{"compound": "one adsorbed Au atom on an Cu(110) substrate", "method": "PBEsol", "remark": "the same calculation in r2SCAN+rVV10 missed its lab check on metal adatoms", "adsorption energy from the free atom (negative if bound) [eV]": -3.921}